Calculated properties

Ni3 O16 Zn10(111) (C2/m) (no spin) was studied in r²SCAN+U, where its surface energy σ equals 1.18 J/m^2.